The (010) surface of Zn2SSe (Pmc21) (13.7 Å film) was studied in HSE06@PBE, where its conduction band minimum below the vacuum level equals 3.77 eV.
Within vdW-DF-C09, the (11-20) facet of Ga2NP (P3m1) (film thickness 5.3 Å) is found to have a conduction band minimum below the vacuum level of 4.29 eV.
The (11-20) facet of SnSi2Ge3 (P3m1) (d_slab = 4.1 Å, hydrogen termination) was studied in DFT (PBEsol), where its conduction band minimum below the vacuum level equals 3.02 eV.
The (100) facet of Rh2O3(II)-type Al2O3 (film thickness 10.6 Å) was studied in DFT-LDA, where its conduction band minimum below the vacuum level equals 2.44 eV. In the lab, Al2O3 (phase not stated) shows an electron affinity of 1.35 eV.
Within DFT (PBEsol), the (110) facet of Y2Sc2InN5 (I4mm) (film thickness 9.4 Å) is found to have a conduction band minimum below the vacuum level of 2.62 eV.
Within DFT (r2SCAN), the (110) facet of SrMgSe2 (P4/mmm) (film thickness 8.9 Å) is found to have a conduction band minimum below the vacuum level of 3.18 eV.
Within DFT (PBEsol), the (100) facet of ordered Mg0.2Hg0.8Te (I-4m2) (film thickness 9.2 Å) is found to have a conduction band minimum below the vacuum level of 4.27 eV.
Within PBEsol+D3, the (11-20) facet of InGaAlAs3 (P3m1) (film thickness 8.3 Å) is found to have a conduction band minimum below the vacuum level of 3.98 eV.
Within DFT (PBEsol), the (100) facet of ordered AlAs0.8Sb0.2 (I-4m2) (film thickness 4.1 Å) is found to have a conduction band minimum below the vacuum level of 3.75 eV.
A sheet of SbOBr was studied in DFT (PBEsol), where its conduction band minimum below the vacuum level equals 4.95 eV.
Within HSEsol, the (0001) facet of Mo3TlTe3 (P63/m) (film thickness 9.2 Å) is found to have a conduction band minimum below the vacuum level of 4.38 eV.
The (10-10) facet of wurtzite SiC (d_slab = 16.1 Å, hydrogen termination) was studied in DFT (PBEsol), where its conduction band minimum below the vacuum level equals 2.50 eV.
A nanosheet of ordered GaTe0.5Se0.5 (R3m) (4L) was studied in HSE06@PBE (remark: doubtful), where its conduction band minimum below the vacuum level equals 3.58 eV.
The (0001) facet of 4H-Ge (P63/mmc) (d_slab = 20.0 Å, hydrogen termination) was studied in rSCAN, where its conduction band minimum below the vacuum level equals 4.28 eV.
The (11-20) surface of HCdOCl (P63mc) (5.5 Å film) was studied in r2SCAN+rVV10, where its conduction band minimum below the vacuum level equals 4.17 eV.
Within PBE0@PBE, the (110) facet of chalcopyrite ZnSnP2 (I-42d) (film thickness 4.0 Å) is found to have a conduction band minimum below the vacuum level of 3.65 eV. Experimentally, ZnSnP2 (chalcopyrite, I-42d) has an electron affinity of 4.25 eV.